DFT results

When the Cu_{Zn}-Na_{Zn} associate in wurtzite zinc(II) oxide (P63mc, #186) (charge 0, spin 1, about Cs symmetry, nucleus: O with 1 Cu at 1.93 Å and 3 Zn at 1.99 to 2.02 Å, 1.93 Å from the atom with the most spin) is calculated with HSE06, the l = 1 component of the spin population in the atom's PAW sphere is 0.081 electrons.
We ran optB88-vdW//rev-vdW-DF2 on the reaction Mo(PhEt)2* → Mo(PhEt)* + PhEt* on Mo(110) precovered with 4.6 H per nm² (1.75 nm² cell, PhEt: ethylbenzene) (remark: the same calculation in rev-vdW-DF2 missed its lab check on clean surfaces' barriers; the path may rise further; only an estimate, as no saddle converged) and found that its intrinsic activation energy of the surface step, from the adsorbed reactant is 1.26 eV.
We ran optB88-vdW//rev-vdW-DF2 on Si2H6* dissociation to SiH3SiH2* and H* on C6H6-precovered (1.7 nm⁻²), Si-terminated C54-TiSi2(111) (in-plane cell area 1.82 nm²) (remark: the same calculation in rev-vdW-DF2 missed its lab check on clean surfaces' barriers; the clean surface's value is doubtful; the clean surface's cell may differ in width) and found that its transition-state energy relative to that on the clean surface, both referenced to the gas phase is -0.12 eV.
When the point defect Os_{Si} in 4H-silicon carbide (4H polytype, charge -1, spin 1/2, on the hexagonal site of Si, about Cs symmetry, nucleus: C with 3 Si at 1.85 to 1.88 Å and 1 Os at 2.00 Å, 2.0 Å from the atom with the most spin, mean of 2 alike) is calculated with r²SCAN on HSE06 geometries (remark: in a test radical the isotropic part was over 25% off the all-electron value), the ¹³C isotropic hyperfine parameter a_iso is -7.52 MHz and the anisotropic ¹³C HFC A_aniso (A∥ = A_iso + 2A_aniso) is 2.91 MHz.